First-principles data

[DFT (r2SCAN)] HgSiF₆ (R-3), cell parameters taken from HgGeF₆: mean nearest-neighbour distance = 1.777 Å, average distance from the Si site to its 6 nearest neighbors = 1.699 Å
[PET-OMAD-S (machine-learned potential)] Pt2CuAg5 (I4/mmm): bulk modulus K = 152 GPa
[PET-OMAD-S (machine-learned potential)] GaAlNAs (Pmn2₁): Voigt–Reuss–Hill shear modulus = 56.63 GPa, polycrystalline Young's modulus (Hill) = 144.4 GPa, Hill-averaged Poisson ratio = 0.275, calculated Vickers hardness (empirical relation) = 8.552 GPa, longitudinal wave velocity of the polycrystalline aggregate = 6.055 km s⁻¹, shear sound speed (polycrystalline) = 3.373 km s⁻¹
[DFT (PBEsol)] CsRbZn2P2 (P-3m1): atomic volume = 26.5 Å3/atom
[rMGGAC] SrLa₂S₂F₄ (I4/mmm): electron effective mass m* = 0.56 m0
[MACE-MPA-0 (machine-learned potential)] ZnSiPSb (Cc): bulk modulus K = 68 GPa
[r2SCAN+D3(BJ)] AgIn2AsS2 (I-4m2): computed minimum direct energy gap = 0.228 eV
[DFT-LDA] LaPd2Si (R-3m), on the lattice of LaPd2Ga: DOS near E_F (about ±0.2 eV) = 0.575 states/eV per atom, mean Fermi velocity ⟨v_F⟩ = 5.199 10⁵ m/s
[hybrid DFT (HSE06)] HfScRh2Cu2Si4 (C222): enthalpy of formation = -0.79 eV per atom
[DFT (r2SCAN)] Ti₂CSi (P6₃/mmc): softest optical mode frequency at q = 0 (negative if unstable) = 121.2 1/cm
[WC] Zr2AlSi2 (Immm): DOS near E_F (about ±0.2 eV) = 0.448 states/eV per atom
[hybrid DFT (HSE06)] K₂CdSiTe₄ (I-42m), [110]–[001] shear strain: +3.6%: computed minimum direct energy gap = 1.881 eV